* Al5Ga3P8 (space group P3m1): r2SCAN density 3.002 g cm⁻³, mean nearest-neighbour (NN) spacing 2.366 angstrom, lattice constant a 3.858 angstrom, c 25.40 angstrom, average nearest-neighbor distance at the 4-coordinate P site 2.369 angstrom
* BaCaN4 (space group C2), biaxially strained by -3% in the (001) plane, cell otherwise fixed: r2SCAN+D3(BJ) calculated band-gap energy 0.0 eV
* Cu2AsTe (space group P-6m2): HSE06 lowest zone-centre optic mode frequency (negative when imaginary) 77.17 1/cm
* HfS3Te3TiZr (space group P1): HSE06+D3(BJ) formation energy -1.3 eV/atom